First-principles data

Crystal, Symmetry, Case, Functional, Remark, Result
monoclinic ZrO2, P21/c, "Ni on Zr's site, charge +2, spin 1, about C1 symmetry, nucleus: O with 3 Zr at 2.06 to 2.14 Å, 4.73 Å from the atom with the most spin", DD-PBE0 on HSE06 geometries, "a lower, rearranged state exists", isotropic ¹⁷O hyperfine constant A_iso -4.42 MHz; anisotropic ¹⁷O hyperfine coupling constant b (A∥ = a + 2b) -6.03 MHz; ¹⁷O quadrupole coupling constant -0.62 MHz; site spin magnetisation (Voronoi-cell integration) 0.070 electrons
monoclinic hafnium dioxide, -, "La-F pair (La_Hf–F_O), charge +1, spin 1/2, on the O site with 3 Hf at a mean 2.08 Å, about C1 symmetry, nucleus: O with 2 Hf at 2.04 to 2.11 Å, 1 O at 2.09 Å and 1 La at 2.35 Å, with the most spin", DD-PBE0 on HSE06 geometries, -, isotropic ¹⁷O hyperfine constant A_iso -54.1 MHz; anisotropic ¹⁷O hyperfine coupling constant b (A∥ = a + 2b) -79.7 MHz; ¹⁷O quadrupole coupling constant -8.00 MHz; site spin magnetisation (Voronoi-cell integration) 0.480 electrons
corundum (aluminium oxide), -, "Y-F pair (Y_Al–F_O), charge 0, spin 1/2, about C1 symmetry, nucleus: O with 4 Al at 1.87 to 2.07 Å, 2.97 Å from the atom with the most spin", HSE06, this charge is never the stable one, isotropic ¹⁷O hyperfine constant A_iso -66.0 MHz; anisotropic ¹⁷O hyperfine coupling constant b (A∥ = a + 2b) -4.59 MHz; ¹⁷O quadrupole coupling constant 2.18 MHz; quadrupolar asymmetry parameter ηQ 0.49; site spin magnetisation (Voronoi-cell integration) 0.044 electrons; PAW-sphere s spin population of the atom 0.007 electrons
HZO (HfZrO₄), Pc, "Au on the Hf site (Au_Hf), polar orthorhombic phase, Hf and Zr in alternate (001) planes, charge 0, spin 1/2, about C1 symmetry, nucleus: O with 2 Zr at 2.06 to 2.13 Å and 1 Au at 2.20 Å, with the most spin", r²SCAN on HSE06 geometries, in a test radical the isotropic part was over 25% off the all-electron value, isotropic ¹⁷O hyperfine constant A_iso -90.6 MHz; anisotropic ¹⁷O hyperfine coupling constant b (A∥ = a + 2b) -66.0 MHz